At the PBE0-D3(BJ) on r2SCAN+rVV10 geometries level, the reaction Zn-O + HBr → Zn-Br + H-O of one molecule with one Zn-O bond in amorphous InGaZnO4 (at one 2.01 Å bond picked as typical, with the attacked Zn bonded to 4 O, and the leaving O to 2 Zn and 2 In at angles of 107°, 118° and 127° to the bond) (remark: a learned potential made the glass) shows a theoretical Γ-point band gap of the cell before the molecule is introduced of 3.42 eV.
According to PBE0-D3(BJ) on r2SCAN+rVV10 geometries, the reaction Si-N + HCl → Si-Cl + H-N of one molecule with one Si-N bond in amorphous-phase Si$_4$O$_5$N$_2$ (for one typical Si–N bond of length 1.73 Å, Si bound to 2 O and 2 N, departing N bound to 3 Si, Si–N–Si angles of 107° and 129° to this bond) (remark: a learned potential made the glass) has a theoretical Γ-point band gap of the cell before the molecule is introduced of 6.73 eV and a theoretical zone-center band gap of the supercell with the intact molecule next to the reaction site of 6.75 eV.